Calculated properties

amorphous InGaZnO$_{4}$, O atom (neighbours Ga at 1.84 Å (which has 4 O), Zn at 1.89 Å (2 O), Zn at 1.98 Å (4 O); 3.25 Å from the defect) at an O vacancy holding one H (charge +1; as H on metal; the missing O was bonded to 1 Ga and 2 Zn; nearest metals Zn at 1.8 Å, Zn at 2.6 Å, Ga at 3.5 Å, Zn at 3.6 Å and Zn at 3.6 Å)
functional: HSE06 on r²SCAN geometries
remark: such values missed their lab check; a learned potential made the glass; includes a lasting rearrangement of the glass
NQCC C_Q for ¹⁷O: 3.83 MHz
asymmetry parameter η of the electric field gradient tensor: 0.65

amorphous In-Ga-Zn-O (In:Ga:Zn = 1:1:4), O atom (of a hydroxyl; neighbours Zn at 2.06 Å (which has 3 O), In at 2.27 Å (6 O), In at 2.34 Å (6 O); H at 0.968 Å; 0.97 Å from the defect) at interstitial H (charge -1; as a hydroxyl; nearest metals Zn at 2.3 Å, In at 2.6 Å, Ga at 2.7 Å, In at 2.8 Å and Ga at 2.8 Å)
functional: r2SCAN meta-GGA
remark: such values missed their lab check; a learned potential made the glass; it may ionize in a larger cell; metals trap two of the electrons, and in HSE06 such forms are almost never as stable as charge +1
NQCC C_Q for ¹⁷O: -6.34 MHz
asymmetry parameter η of the electric field gradient tensor: 0.57

amorphous In-Ga-Zn-O (In:Ga:Zn = 3:1:1), O atom (bonded to 2 In and 1 Ga; 2.95 Å from the defect) at an O vacancy (charge +2; the missing O was bonded to 3 In and 1 Ga; nearest metals Ga at 2.1 Å, In at 2.5 Å, In at 2.5 Å, In at 2.7 Å and In at 3.3 Å)
functional: HSE06 on r²SCAN geometries
remark: such values missed their lab check; a learned potential made the glass
NQCC C_Q for ¹⁷O: 7.00 MHz

amorphous In-Ga-Zn oxide (In:Ga:Zn = 1:1:2), O atom (bonded to 1 In, 2 Ga and 1 Zn at 1.88 to 2.11 Å), defect-free, quenched sample 4
functional: r²SCAN with semicore states
remark: such values missed their lab check; a learned potential made the glass
NQCC C_Q for ¹⁷O: 3.21 MHz